Q: What does r²SCAN give for Ho2Mo2C3 (C2/m)?
A: The bulk elastic modulus is 170 GPa.

Task: estimate the r²SCAN result for the Zr3Ru(130) surface (Cmcm).
Answer: E_vac − EF 3.91 eV

Task: estimate the r²SCAN result for γ′-Fe3NiN.
Answer: volumetric mass density 7.47 g/cm3, energy relative to competing phases 57 meV atom⁻¹, cohesive energy (E_coh) 4.74 eV/atom and D(EF) 0.73 per eV per atom

Q: What does r²SCAN give for InAlS3 (P61)?
A: The volumetric mass density is 3.32 g/cm3, the energy relative to competing phases is -11 meV atom⁻¹ and the cohesive energy (E_coh) is 3.99 eV/atom.

Experimentally, Zr5Si3 (P63/mcm) has a Young's modulus of 220 GPa.
Task: estimate the r²SCAN result for Zr5Si3 (I4/mcm).
Answer: shear modulus G 61 GPa and Young's modulus 158 GPa

Task: estimate the r2SCAN, from the Fermi surface result for zirconium ditelluride (P-3m1).
Answer: average plasma frequency (r2SCAN) 2.33 eV

Q: What does r2SCAN, intrinsic part, bands filled at 300 K give for HfTi5N4 (C2/m)?
A: The r²SCAN intrinsic SHC for a spin current polarized along its flow direction is 56 ħ/e S/cm and the spin Hall conductivity σSH from the r2SCAN meta-GGA is -81 ħ/e S/cm.

Task: estimate the HSEsol result for HfSnO4 (Cmmm).
Answer: calculated minimum vertical gap between the valence and conduction bands 4.20 eV, volumetric mass density 8.27 g/cm3 and energy relative to competing phases 35 meV atom⁻¹